DFT results

According to r2SCAN, intermetallic PtAuGa4 in P4/mmm has a density of 10.27 g/cm³, an energy above competing phases of -8 meV/atom, a cohesive energy of 3.85 eV/atom and a states at Fermi level of 0.35 per eV per atom.
At the r2SCAN level, Al4Si9P3 in P-4m2 shows a density of 2.28 g/cm³, a cohesive energy of 4.40 eV/atom and a states at Fermi level of 0.056 per eV per atom.
At the r2SCAN level, calcite-type GaBO3 in R-3c shows a density of 4.98 g/cm³, an energy above competing phases of -28 meV/atom and a cohesive energy of 5.85 eV/atom.
According to r2SCAN+rVV10, KCuBeSiSe4 in Ama2 has a density of 4.00 g/cm³ and a cohesive energy of 3.81 eV/atom.